Computed values

* amorphous 3:1:1 indium-gallium-zinc oxide, O atom (bonded to 2 In, 1 Ga and 1 Zn; 2.84 Å from the defect) at interstitial H (charge -1; as H on metal; nearest metals Zn at 1.6 Å, In at 2.0 Å, In at 2.7 Å, Ga at 3.1 Å and In at 3.4 Å): r2SCAN (remark: such values missed their lab check; a learned potential made the glass; usually not the lowest form at this charge) ¹⁷O C_Q -3.46 MHz, asymmetry parameter of the nuclear quadrupole interaction 0.41
* amorphous In-Ga oxide (In:Ga = 1:5), Ga atom (bonded to 4 O; 3.44 Å from the defect) at an O vacancy holding one H (charge +1; as H on metal; the missing O was bonded to 3 Ga; nearest metals Ga at 1.7 Å, Ga at 2.1 Å, Ga at 2.2 Å, Ga at 3.4 Å and Ga at 3.6 Å): LAK on r²SCAN geometries (remark: such values missed their lab check; a learned potential made the glass; the structure isn't a minimum in HSE06) C_Q(⁷¹Ga) 18.6 MHz
* amorphous In-Zn oxide (In:Zn = 1:5), O atom (bonded to 1 In and 3 Zn; 3.26 Å from the defect) at interstitial H (charge +1; as a hydroxyl; nearest metals Zn at 2.4 Å, Zn at 2.5 Å, Zn at 2.5 Å, Zn at 2.6 Å and Zn at 2.6 Å): r2SCAN (remark: not checked against measurements; a learned potential made the glass; includes a lasting rearrangement of the glass; without the cell's charged background, about 0.2 eV higher per unit of positive charge; with the core hole its sign may differ) initial-state O 1s core-level shift (CLS) from the mean O binding energy in the defect-free film 0.20 eV, initial-state oxygen 1s core-electron binding energy minus that of the same atom without the defect -0.06 eV
* thermal ALD of CuAl on Al/Cu-terminated η2-CuAl(001) (axes b < c < a) from Cu(acac)2, then Al(CH3)3, then H2, doses: 10 Pa for 2 s then 100 Pa for 10 s then 100 Pa for 10 s, with 5 s purges, acac: acetylacetonate: a mean-field microkinetic model on RPBE//rev-vdW-DF2 (worse than guessing on published processes) (remark: this model missed its lab check; growth from the precursor alone may be false; the precursor already loosens a ligand as it lands; the model has no sink for the precursor's carbon, so any that stays limits growth; saturation is unsure, as dense layers rebuild the surface; no growth of CuAl, with solid Al2O3 favoured; that may be false, as this functional puts deposition too far uphill; not yet steady) net Al GPC at 100 °C -0.0054 atoms/nm², net Cu GPC at 100 °C 0.00 atoms/nm²
* 4H-carborundum, titanium–chlorine complex (TiSi–ClC), 4H polytype, charge 0, spin 1/2, on the quasi-cubic site of C and the quasi-cubic site of Si, about Cs symmetry, nucleus: Ti with 4 C at 1.96 to 2.39 Å, 1 Cl at 2.41 Å and 1 Si at 2.64 Å, part of the defect and with the most spin: r²SCAN on HSE06 geometries (remark: not checked against measurements; the ground state is unsure) quadrupole coupling constant eQV_zz/h for titanium-47 52.2 MHz
* reaction Cu(P(CH3)3)(Cp)* → Cu(P(CH3)3)* + (Cp)* on Al/Cu-terminated θ-CuAl2(101): optB88-vdW//rev-vdW-DF2 (remark: the same calculation in rev-vdW-DF2 missed its lab check; a bond is so stretched that an adsorbate may be little more than its pieces; the saddle has no imaginary mode on a rigid slab) activation barrier relative to the adsorbed reactant 0.06 eV
* monoclinic zirconium oxide, silver-on-zirconium substitution (AgZr), charge +2, spin 1/2, about C1 symmetry, nucleus: O with 3 Zr at 2.07 to 2.13 Å, 2.67 Å from the atom with the most spin: HSE06 (remark: a lower, rearranged state exists; the sign means little, as η is near 1) ¹⁷O CQ -0.54 MHz, nuclear quadrupole coupling asymmetry η 0.93
* vanadium disilicide (VSi₂) (P6₂22, #180), Br at a vacancy trap on the V sublattice, Br next to 4 V and 8 Si, one Si atom moved from its own site to a site of V: PBEsol on rescaled r²SCAN geometries (remark: not checked against measurements; the lowest interstitial has a host atom off its site, which may take a high barrier to reach; in the undisturbed crystal it would dissolve less, bind to vacancies much more strongly and perhaps move faster) interstitial Br–vacancy binding energy without zero-point correction (positive = attractive) 4.22 eV, vacancy trap binding energy for the bromine interstitial (attraction positive, r2SCAN ZPVE included) 4.22 eV
* Si₄₀O₇₀ model of amorphous SiOₓ with x = 1.75, reaction Si-O + HBr → Si-Br + H-O of one molecule with one Si-O bond, at one 1.63 Å bond picked as typical, with the attacked Si bonded to 4 O, and the leaving O to 2 Si at an angle of 137° to the bond: r²SCAN on r²SCAN+rVV10 geometries (remark: barely checked against measurements; the glass is a bond-switching model; probably about 0.2 eV too low, to judge by coupled cluster on molecules) transition-state energy relative to the gas-phase molecule and pristine glass 1.87 eV, barrier height from the molecule's lowest-energy configuration adjacent to the bond 1.69 eV
* α-In₂Se₃-type GaInSe₃ QL, atomic order Se-Ga-Se-In-Se (bottom first), the polar form is the one with its fourfold metal below, in a form with sixfold metals and the middle anion centred (AbCaB), on the polar form's lattice: r²SCAN+rVV10 (remark: not checked against measurements) total energy referenced to the polar state 529.53 meV per 5-atom cell
* amorphous In-Zn oxide (In:Zn = 1:2), O vacancy holding one H (charge +1): r2SCAN (remark: not checked against measurements; a learned potential made the glass; without the cell's charged background, about 0.2 eV higher per unit of positive charge; with the core hole its sign may differ; some sites include a lasting rearrangement of the glass) mean of 21 per-site averages of the initial-state O 1s XPS binding energy shift for oxygen within 4 Å of the defect, with respect to the same atoms in its absence 0.05 eV, initial-state O 1s binding energy shift (averaged over O atoms within 4 Å of the defect, relative to the same atoms in the defect-free structure, minimum of 21 sites) -0.11 eV, initial-state O 1s binding energy shift (averaged over O atoms within 4 Å of the defect, relative to the same atoms in the defect-free structure, maximum of 21 sites) 0.21 eV
* gas-phase dissociation GaMe2(iPr-amd)⁻ → GaMe(iPr-amd)⁻ + CH3, iPr-amd: N,N'-diisopropylacetamidinato: ωB97M-V//ωB97X-D3(BJ) (remark: not checked against measurements; the ion is at best metastable; a dipole-bound anion wouldn't show in this basis) dissociation energy (T = 0 K) 1.60 eV
* wurtzite ZnO with 8.33% Be on the cation sublattice, (0001) film at -1% biaxial strain, one quasi-random Zn44Be4O48 cell, lowest unconstrained path found for polarization reversal in 48 formula units: HSE06 on r²SCAN+rVV10 geometries (remark: not checked against measurements) energy barrier to polarisation reversal, ΔEb 55.2 meV per formula unit
* aqueous HF + H₃O⁺ attack breaking the Si-O bond of Si(CH₂OH)(OH)₂-OSiH₃ (cluster model of a low-k dielectric film or a silane monolayer), 3 further explicit waters, etchant at 1 mol/L, its parts already together, associative path: PBE0-D3(BJ)/SMD//B3LYP-D4 (remark: this method missed its lab check) Gibbs free energy of the reactant complex relative to the separated reactants at 25 °C 7.8 kJ/mol, relative Gibbs energy of TS1 (Si-F bond forming and H transfer, 25 °C, separated reactants taken as zero) 46.8 kJ/mol, G_rel of the 1st intermediate (adduct, T = 25 °C, referenced to separated reactants) 41.9 kJ/mol, ΔG of the second intermediate vs. separated reactants (adduct, 25 °C) 28.7 kJ/mol, ΔG(separated reactants → product complex) at 25 °C 5.7 kJ/mol
* InGaZnO₄:S (R3m, 2.78% substitution on the O site, [S] = 1.4×10²¹ cm⁻³), crystal with Ga and Zn in separate layers, periodic array of neutral dopants, site beside 1 Ga and 3 Zn, at the undoped r2SCAN lattice, site symmetry m, no spin-orbit coupling: HSE06 on r²SCAN geometries (remark: not checked against measurements; another form is close in energy, and other methods may prefer it; the valence band edge is ill-defined) theoretical centroid of the S p-derived gap state above the VBM 0.30 eV, theoretical bottom of the S p in-gap level, above E_VBM 0.17 eV, theoretical upper bound of the S p-derived gap state, referenced to the valence band edge 0.43 eV, electron filling of the sulfur p level in the bandgap 100 %, S localization of the in-gap S-p level 31 %
* clean InAs(001)-β2(2×4), reaction H2O(g) → OH* + H* (dissociative adsorption; OH goes to the In atom and H to the As atom) at a threefold atom at the trench's edge and the dimer atom that it bears (bare In and bare As), 2.96 nm² cell: transition-state theory on RPBE//r²SCAN+rVV10 (remark: r2SCAN+rVV10 missed its lab check on barriers) log rate (base 10, s⁻¹ per free site) with the gas at 1 Torr as the initial state, at 400 °C -4.2, log rate (base 10, s⁻¹ per free site) with the gas at 1 Torr as the initial state, at 550 °C -2.9, log rate (base 10, s⁻¹ per free site) with the gas at 1 Torr as the initial state, at 700 °C -2.0, log10 of the surface reaction rate constant in s⁻¹, starting from the adsorbed state, at 400 °C 4.2
* gaseous Si(NMe2)2(OMe), name: bis(dimethylamido)(methoxo)silicon: binary-encounter-Bethe (BEB) theory on Hartree-Fock orbitals with an ωB97M-V threshold (remark: this method missed its lab check) σ_max (total electron-impact ionization) 22.5 Å²
* Zr impurity at the Sigma 11 (113) symmetric tilt boundary about [1-10] in fcc Al, substituting on the most compressed Al site, one solute atom per 0.93 nm²: r2SCAN (remark: this method missed its lab check; may depend on the cell's size) segregation energy relative to a substitutional site in bulk Al (negative = favorable segregation) -0.13 eV
* stibnite antimony(III) sulfide (Pnma, #62), magnesium interstitial defect (Mgᵢ): r²SCAN+rVV10 with HSE06 band edges (remark: a lower state may be missing) trap level Et − Ev (0/2+) 1.34 eV, trap depth Ec − Et (0/2+) 0.49 eV
* Si₄₀O₄₀N₁₈C₁₀H₁₄ model of amorphous SiOCN with 11 at.% hydrogen, reaction Si-N + CH3OH → Si-OCH3 + H-N of one molecule with one Si-N bond, at one 1.74 Å bond picked as typical, with the attacked Si bonded to 2 O and 2 N, and the leaving N to 3 Si at angles of 107° and 124° to the bond: rev-vdW-DF2 on r²SCAN+rVV10 geometries (remark: not checked against measurements; the glass is a bond-switching model) encounter complex energy relative to the infinitely separated molecule and glass -0.71 eV
* bare Au(111), ordered monolayer of the carboxylic acid C12H25NO2 (R-COOH → RCOO* + ½ H2, R = 11-aminoundecyl), 3.92 molecules per nm², 2 per cell: rev-vdW-DF2 (remark: without the herringbone reconstruction) number of gauche dihedrals in the tail chains 0 per cell, mean number of adsorbate–substrate bonds 2 per molecule, average length of the bonds between the molecule's oxygen and surface gold 2.25 Å
* Si(100)-2×1 with the dangling bond of every dimer atom saturated by one Cl, etch step (*Si)2(*SiCl)SnCl → the surface without it + SnCl2(g) (SnCl2 leaving, with its neighbour's Cl; Sn in place of the reacting Si atom), 1.18 nm² cell: HSE06-D3(BJ)//r²SCAN+rVV10 (remark: r2SCAN+rVV10 missed its lab check on desorption; for the first to leave a perfect terrace; other bonds change too) reaction energy for infinitely separated products 4.87 eV, desorption energy of the gas-phase product 0.85 eV
* argutite (germanium oxide), nickel-on-germanium substitution (NiGe), charge -2, spin 1, about D2h symmetry, nucleus: Ni with 6 O at 1.99 to 2.01 Å, part of the defect and with the most spin: HSE06 Voronoi atomic spin population ρ 1.735 electrons, net s-electron spin within the atom's projector augmented-wave sphere 0.003 electrons, p-orbital spin population in the atom's PAW sphere 0.001 electrons, d contribution to the site's PAW-sphere spin magnetisation 1.724 electrons
* aqueous-phase reaction in which the HO₂⁻ anion oxidizes the Si-H bond of a SiH(SiH₃)₂-H cluster used to model silicon, 2 further explicit waters, etchant at 1 mol/L, multistep oxidation: LC-ωPBE-D3(BJ)/SMD//B3LYP-D4 (remark: this method missed its lab check; the change with temperature is unreliable) common logarithm of the transition-state theory (TST) rate per bond per second in 1 molar etchant at 80 °C -5.2
* vanadium(III) nitride (VN) (P-6m2, #187), magnesium-on-vanadium substitution (Mg_V), rich limits set by the pure elements or spontaneous vacancies, ignoring other compounds: PBEsol on r²SCAN geometries (remark: not checked against measurements; a structure wasn't relaxed in its final electronic state) solution energy of Mg under V-rich conditions, relative to bulk Mg 3.38 eV, solution energy of Mg under N-rich conditions, relative to bulk Mg 0.62 eV
* ScAl7N8 (Cm), Na on Al's site, an ordered alloy, on the 2a site with 4 N neighbours at a mean 1.91 Å: DD-RSH-CAM trap level Et − Ev (−/0) 1.83 eV, trap depth Ec − Et (−/0) 4.18 eV
* zinc blende SiGe, manganese-on-silicon substitution (MnSi), an ordered alloy, charge -2, spin 5/2, about Td symmetry, nucleus: Si with 4 Ge at 2.37 to 2.41 Å, 3.94 Å from the atom with the most spin, mean of 12 alike: DD-PBE0 on HSE06 geometries Voronoi atomic spin population ρ 0.019 electrons
* clean m-HfO₂(-111), C atom (bonded to 2 H and 2 C) of intact adsorbed EtCOOH, coverage 0.76 per nm²: PBEsol ΔSCF on r²SCAN+rVV10 geometries (remark: its lab check passed, but had no case like this; at best metastable, as a reacted form is lower; a bond of the surface opens) BE(C 1s) relative to E_vac of the surface prior to adsorption (single-line experimental calibration) 290.09 eV
* HfS2 (P-3m1) with Re on 11.1% of the Hf sites (1.7×10²¹ cm⁻³), bulk layered crystal, periodic array of neutral dopants, at the undoped r2SCAN+rVV10 lattice, no spin-orbit coupling: LAK on r²SCAN+rVV10 geometries (remark: not checked against measurements; other states lie between the host-like edges) theoretical energy gap between the highest occupied and lowest unoccupied bands of the doped cell on the k-point mesh 1.462 eV
* amorphous 5:1:3 indium-gallium-zinc oxide, O atom (bonded to 2 In and 2 Zn; 2.82 Å from the defect) at an O vacancy holding one H (charge -1; as H on metal; the missing O was bonded to 2 In and 2 Zn; nearest metals Zn at 1.7 Å, Zn at 2.0 Å, In at 2.3 Å, In at 2.4 Å and Ga at 3.5 Å): LAK on r²SCAN geometries (remark: such values missed their lab check; a learned potential made the glass; it may ionize in a larger cell; metals trap two of the electrons, and in HSE06 such forms are almost never as stable as charge +1) ¹⁷O C_Q 2.63 MHz
* Zn2SnO4 (P4122), Pt on Zn's site, on the 4a site with 6 O neighbours at a mean 2.13 Å: r2SCAN (remark: this charge state isn't settled) closest platinum–oxygen distance, charge state +2 2.03 Å, off-center distance of the Pt dopant, charge state +2 0.12 Å, closest platinum–oxygen distance, charge state +1 2.05 Å, off-center distance of the Pt dopant, charge state +1 0.12 Å
* Ge(111) with every top Ge atom bearing a single F, etch step (*Ge)3GeF + MeOH(g) → (*Ge)3Ge(OCH3) + HF(g) (MeOH replacing F), 1.25 nm² cell: transition-state theory on HSE06-D3(BJ)//r²SCAN+rVV10 (remark: r2SCAN+rVV10 missed its lab check on barriers) lg(r/s⁻¹) per free surface site at 25 °C, starting from the gas at a pressure of 1 Torr 1.1, lg(r/s⁻¹) per free surface site at 250 °C, starting from the gas at a pressure of 1 Torr 0.9, lg(r/s⁻¹) per free surface site at 600 °C, starting from the gas at a pressure of 1 Torr 1.0, log10 of the surface reaction rate constant in s⁻¹ at 25 °C, from the adsorbed state 4.9, log10 of the surface reaction rate constant in s⁻¹ at 250 °C, from the adsorbed state 8.1, log10 of the surface reaction rate constant in s⁻¹ at 600 °C, from the adsorbed state 9.9